Ca8AgPd3 [P422] / HSE06 hybrid DFT / energy of formation -0.47 eV per atom